Computed values

Calculations on the antimony–lanthanum neutral-atom pair in isolation (lowest electronic state found, the interaction energy over the bare nuclei's repulsion) with scalar-relativistic r²SCAN (remark: not checked against measurements) yield a screening function at r = 0.8 Å of 0.0148, a screening function at r = 0.9 Å of 0.0106, a screening function at r = 1 Å of 0.00762 and a screening function at r = 1.1 Å of 0.00558. Calculations on the strontium–xenon neutral-atom pair in isolation (lowest electronic state found, the interaction energy over the bare nuclei's repulsion) with scalar-relativistic r²SCAN (remark: not checked against measurements) yield a screening function at r = 0.35 Å of 0.0958, a screening function at r = 0.4 Å of 0.0751, a screening function at r = 0.45 Å of 0.0603, a screening function at r = 0.5 Å of 0.0497, a screening function at r = 0.6 Å of 0.0349 and a screening function at r = 0.7 Å of 0.0242. With scalar-relativistic r²SCAN, we obtain for the phosphorus–gallium neutral-atom pair in isolation (lowest electronic state found, the interaction energy over the bare nuclei's repulsion) (remark: not checked against measurements) a screening function at r = 1.8 Å of -9.35e-05 and a screening function at r = 2 Å of -0.000544. Calculations on an isolated pair of neutral Al and La atoms (lowest electronic state found, the interaction energy over the bare nuclei's repulsion) with scalar-relativistic r²SCAN (remark: not checked against measurements; r2SCAN's free La atom has a configuration that isn't the lowest in CCSD(T)) yield a screening function at r = 0.9 Å of 0.0162, a screening function at r = 1 Å of 0.0125, a screening function at r = 1.1 Å of 0.00984, a screening function at r = 1.2 Å of 0.00764, a screening function at r = 1.3 Å of 0.00574 and a screening function at r = 1.4 Å of 0.00417. With scalar-relativistic r²SCAN, we obtain for the gallium–osmium neutral-atom pair in isolation (lowest electronic state found, the interaction energy over the bare nuclei's repulsion) (remark: not checked against measurements; lacks spin-orbit coupling, which matters here) a screening function at r = 1 Å of 0.00508, a screening function at r = 1.1 Å of 0.00349, a screening function at r = 1.2 Å of 0.00240, a screening function at r = 1.3 Å of 0.00165, a screening function at r = 1.4 Å of 0.00111 and a screening function at r = 1.5 Å of 0.000714. Calculations on the cobalt–mercury neutral-atom pair in isolation (lowest electronic state found, the interaction energy over the bare nuclei's repulsion) with scalar-relativistic r²SCAN (remark: not checked against measurements; r2SCAN's free Co atom has a configuration that isn't the lowest in CCSD(T)) yield a screening function at r = 1 Å of 0.00561, a screening function at r = 1.1 Å of 0.00398, a screening function at r = 1.2 Å of 0.00283, a screening function at r = 1.3 Å of 0.00201, a screening function at r = 1.4 Å of 0.00142 and a screening function at r = 1.5 Å of 0.000993. Calculations on an isolated pair of neutral C and Nb atoms (lowest electronic state found, the interaction energy over the bare nuclei's repulsion) with scalar-relativistic r²SCAN (remark: not checked against measurements) yield a screening function at r = 0.4 Å of 0.112, a screening function at r = 0.45 Å of 0.0911, a screening function at r = 0.5 Å of 0.0751, a screening function at r = 0.6 Å of 0.0521, a screening function at r = 0.7 Å of 0.0357 and a screening function at r = 0.8 Å of 0.0237. With scalar-relativistic r²SCAN, we obtain for the gallium–rhenium neutral-atom pair in isolation (lowest electronic state found, the interaction energy over the bare nuclei's repulsion) (remark: not checked against measurements; lacks spin-orbit coupling, which matters here) a screening function at r = 1 Å of 0.00511, a screening function at r = 1.1 Å of 0.00354, a screening function at r = 1.2 Å of 0.00246, a screening function at r = 1.3 Å of 0.00171, a screening function at r = 1.4 Å of 0.00118 and a screening function at r = 1.5 Å of 0.000778. Calculations on the hafnium–iridium neutral-atom pair in isolation (lowest electronic state found, the interaction energy over the bare nuclei's repulsion) with scalar-relativistic r²SCAN (remark: not checked against measurements; lacks spin-orbit coupling, which matters here) yield a screening function at r = 1.1 Å of 0.00222, a screening function at r = 1.2 Å of 0.00144, a screening function at r = 1.3 Å of 0.000907, a screening function at r = 1.4 Å of 0.000542, a screening function at r = 1.5 Å of 0.000292 and a screening function at r = 1.6 Å of 0.000121. Calculations on an isolated pair of neutral He atoms (lowest electronic state found, the interaction energy over the bare nuclei's repulsion) with scalar-relativistic r²SCAN (remark: this method missed its lab check on noble gases' repulsion below 80 eV) yield a screening function at r = 0.05 Å of 0.802, a screening function at r = 0.07 Å of 0.733, a screening function at r = 0.1 Å of 0.644, a screening function at r = 0.125 Å of 0.580, a screening function at r = 0.15 Å of 0.526 and a screening function at r = 0.2 Å of 0.443. With scalar-relativistic r²SCAN, we obtain for the arsenic–lanthanum neutral-atom pair in isolation (lowest electronic state found, the interaction energy over the bare nuclei's repulsion) (remark: not checked against measurements) a screening function at r = 0.7 Å of 0.0227, a screening function at r = 0.8 Å of 0.0156, a screening function at r = 0.9 Å of 0.0109 and a screening function at r = 1 Å of 0.00788. With scalar-relativistic r²SCAN, we obtain for an isolated pair of neutral N and Hf atoms (lowest electronic state found, the interaction energy over the bare nuclei's repulsion) (remark: not checked against measurements; lacks spin-orbit coupling, which matters here) a screening function at r = 0.8 Å of 0.0144, a screening function at r = 0.9 Å of 0.00913, a screening function at r = 1 Å of 0.00558, a screening function at r = 1.1 Å of 0.00321, a screening function at r = 1.2 Å of 0.00158 and a screening function at r = 1.3 Å of 0.000449. Calculations on the rhodium–mercury neutral-atom pair in isolation (lowest electronic state found, the interaction energy over the bare nuclei's repulsion) with scalar-relativistic r²SCAN (remark: not checked against measurements) yield a screening function at r = 0.9 Å of 0.00789, a screening function at r = 1 Å of 0.00550, a screening function at r = 1.1 Å of 0.00390, a screening function at r = 1.2 Å of 0.00277, a screening function at r = 1.3 Å of 0.00196 and a screening function at r = 1.4 Å of 0.00138. Calculations on the phosphorus–tantalum neutral-atom pair in isolation (lowest electronic state found, the interaction energy over the bare nuclei's repulsion) with scalar-relativistic r²SCAN (remark: not checked against measurements) yield a screening function at r = 0.25 Å of 0.162, a screening function at r = 0.3 Å of 0.123, a screening function at r = 0.35 Å of 0.0960, a screening function at r = 0.4 Å of 0.0762, a screening function at r = 0.45 Å of 0.0609 and a screening function at r = 0.5 Å of 0.0487. With scalar-relativistic r²SCAN, we obtain for the boron–magnesium neutral-atom pair in isolation (lowest electronic state found, the interaction energy over the bare nuclei's repulsion) (remark: not checked against measurements) a screening function at r = 0.7 Å of 0.0563, a screening function at r = 0.8 Å of 0.0421, a screening function at r = 0.9 Å of 0.0327, a screening function at r = 1 Å of 0.0261, a screening function at r = 1.1 Å of 0.0208 and a screening function at r = 1.2 Å of 0.0163. Calculations on an isolated pair of neutral O and Pt atoms (lowest electronic state found, the interaction energy over the bare nuclei's repulsion) with scalar-relativistic r²SCAN (remark: not checked against measurements; lacks spin-orbit coupling, which matters here) yield a screening function at r = 1.4 Å of -8.77e-05 and a screening function at r = 1.5 Å of -0.000540.